DFT results

K3In4Bi4 (Immm); r2SCAN+rVV10; bulk modulus B0 30 GPa
LaThCo4 (R3m); DFT-r2SCAN; bulk modulus B0 93 GPa
ErRhIn (P-62m); DFT (LDA); bulk modulus B0 124 GPa
LiSmW2O8 (lithium samarium double tungstate) (P-1); DFT-r2SCAN; bulk modulus B0 89 GPa
BaSiF6 (R-3m); DFT-r2SCAN; bulk modulus B0 62 GPa
Ba4BiFeO8 (Cmmm); DFT-r2SCAN; bulk modulus B0 100 GPa
NiSeO4 (nickel(II) selenate) (Cmcm); r2SCAN+U; bulk modulus B0 83 GPa
Ba5Ga5Sb (P-6m2); DFT-r2SCAN; bulk modulus B0 33 GPa
Y2Mn2O7 (Fd-3m); r2SCAN+U; bulk modulus B0 205 GPa
Pt3Te2 (R32); r2SCAN+rVV10; bulk modulus B0 126 GPa
Y2OsC2 (Pnma); DFT-r2SCAN; bulk modulus B0 139 GPa
BaRhAs (P213); r2SCAN+rVV10; bulk modulus B0 80 GPa